Compound & Space group & System & Method & Surface energy [J/m²] \\
\hline
Al1 O6 Os1 Pb2 & #225 & (1 1 0)-oriented surface & DFT-r2SCAN & 0.9 \\
Cl1 Fe8 S7 & #99 & (0 0 1)-oriented surface & DFT-r2SCAN & 0.0 \\
As1 Ba2 & #139 & (1 0 3)-oriented surface & r²SCAN+rVV10 & 0.5 \\
Ag3 Ni1 Pd6 Se8 & #1 & (-1 2 1)-oriented surface & DFT-r2SCAN & 0.7 \\
HgZn3Se3S & Cm & (010) surface & r²SCAN+rVV10 & 0.8 \\
Mn2C & Pnnm & (101) surface & DFT-r2SCAN & 1.9 \\
chalcopyrite cadmium tin diarsenide & - & (2 1 1)-oriented surface & r²SCAN+rVV10 & 0.7 \\
TiMnH & P4/mmm & (113) surface & DFT-r2SCAN & 2.1 \\
MnCo2B2 & Cmmm & (111) surface & DFT-r2SCAN & 1.8 \\
Cu1 Pt1 Ta1 & #62 & (2 1 0)-oriented surface & DFT-r2SCAN & 2.0 \\
Co1 Fe6 Pt2 & #139 & (1 0 9)-oriented surface & DFT-r2SCAN & 2.1 \\
Rb3AuO & Pnma & (001) surface & DFT-r2SCAN & 0.2 \\